Calculated properties

| crystal | symmetry | functional | E_form [eV per atom] |
|---|---|---|---|
| monoclinic ScIn5S4 | P21/m, no. 11 | r²SCAN+rVV10 | -0.85 |
| tetragonal VGaSi2 | P4/nmm, no. 129 | r2SCAN | -0.15 |